With r²SCAN, we obtain for Co2Ni5Ir (I4/mmm) a formation energy per atom of -0.01 eV atom⁻¹. Calculations on Hf<sub>5</sub>Mn<sub>4</sub>Fe (P4/mmm) with SevenNet-0 (machine-learned potential) yield a formation energy per atom of -0.23 eV atom⁻¹.